First-principles data

boron at the coincidence-lattice interface between Ru(0001) and the Ta-terminated (0001) face of WC-type TaN (Γ = 1/1.01 atoms/nm², 16:13 interface supercell, twisted by 13.9°, TaN lattice strained 2.2% and 2.2%) was studied in GGA-PBEsol (remark: the same calculation in r2SCAN missed its lab check; an idealized interface, with no sites tried inside the TaN; the conductor would break within itself first), where its ΔW_sep per solute atom (Rice-Wang), solute on the Ru fracture surface, negative for embrittlement equals 0.57 eV.
The reaction Ge2H6(g) → GeH3* + GeH3* (dissociative adsorption) at two bonded surface atoms (bare Si and bare Si) on otherwise H-passivated Si(110) surface (A = 1.25 nm² per surface cell) was studied in rev-vdW-DF2//r2SCAN+rVV10 (remark: not checked against measurements), where its adsorption energy before reaction (negative if bound) equals -0.51 eV and its ΔE_rxn from the separated reactants to the product, at the most favourable site found equals -2.33 eV.
Within LAK on r2SCAN geometries, a Zn atom (bonded to 4 O; 2.12 Å from the defect) at an O vacancy (charge +2; the missing O was bonded to 1 Ga and 3 Zn; nearest metals Zn at 2.1 Å, Zn at 2.2 Å, Zn at 2.3 Å, Ga at 2.4 Å and Zn at 3.5 Å) in amorphous Ga-Zn mixed oxide with a molar Ga-to-Zn ratio of 1:5 (remark: such values missed their lab check; a learned potential made the glass; includes a lasting rearrangement of the glass) is found to have a ⁶⁷Zn quadrupole coupling constant (C_Q) of 35.7 MHz.
Within ωB97M-V without VV10//ωB97X-D3(BJ), gaseous InI2 (name: indium diiodide) is found to have a dipole moment μ of 1.80 D.